When unstrained NaTaO3 (orthorhombic, Pnma) is measured, the band gap is 4.1 eV (direct). We ran PBEsol on cubic perovskite sodium tantalum oxide (under biaxial strain of +2% in the (001) plane) and found that its calculated bandgap is 2.16 eV.
When Ga2S2Te (I41md) is calculated with r2SCAN+D3(BJ), the calculated bandgap is 2.46 eV.
When ordered CdS0.5Se0.5 (R3m) is calculated with HSE06@PBE, the calculated bandgap is 1.52 eV.
As measured, SiO2 (amorphous) has a band gap of 8.9 eV (approximate). We ran HSE06@PBE on silicon dioxide (Fddd) and found that its calculated bandgap is 7.54 eV.